First-principles data

[r²SCAN+D3(BJ)] InAlS3 (space group Cmc21), sheet, 1 layer: ionization potential = 7.23 eV
[DFT (PBEsol)] Pb₂CaTe₃(010) slab (space group No. 71), 6.4 Å film: calculated band gap = 1.38 eV
[DFT (r2SCAN)] Zr6BiSb (space group Pm-3), Sn substituting for Sb, 1 in 8: lattice constant a = 5.653 Å, mean distance from the doped site to its 12 nearest neighbours = 3.186 Å, change in volume per atom = 0.105 %
[r²SCAN+D3(BJ)] Al₄CaSrO₈ (space group No. 44), substitutional F impurity at the O site (F_O) (site 1 of 3), 1 in 24: calculated widest gap near the Fermi level = 4.808 eV, calculated gap between filled and empty levels = 0.000 eV
[WC] Pt7Cu (space group Fm-3m), Sb substituting for Cu, 1 in 4 (remark: doubtful): density of states within about 0.4 eV of the Fermi level = 1.115 states/eV per atom
[DFT (PBEsol)] La2Pd4ZnAl3 (space group C222), Ge substituting for Al (4-fold site), 1 in 9: substitution energy = -0.28 eV
[PET-MAD-S 1.6 (machine-learned potential)] RaPo (space group No. 225): shear modulus (Hill average) = 18.72 GPa, Young's modulus (Hill average) = 45.46 GPa, elastic constant C11 = 67.84 GPa, elastic constant C12 = 5.79 GPa, elastic constant C44 = 13.19 GPa, Poisson's ratio (Hill average) = 0.214
[DFT (PBEsol)] RuNb₅ (space group No. 123): density of states within about 0.4 eV of the Fermi level = 0.817 states/eV per atom
[r²SCAN+D3(BJ)+SOC] InCu (space group No. 194), substitutional Ge impurity at the In site (Ge_In), 1 in 12 (remark: doubtful: it includes the strain energy of another functional's geometry): substitution energy = 0.26 eV
[HISS] plutonium triiodide (space group No. 63) (remark: doubtful): calculated band gap = 2.69 eV
[BEEF-vdW] SnRhMg₂ (space group No. 194), substitutional Ni impurity at the Rh site (Ni_Rh), 1 in 8: density of states within about 0.4 eV of the Fermi level = 0.347 states/eV per atom
[DFT (r2SCAN)] Pb₁₀Al₂Mg₃S₁₅ (space group No. 1), close pair (remark: doubtful: it includes the strain energy of another functional's geometry): interaction energy of the pair (negative for attraction) = -0.500 eV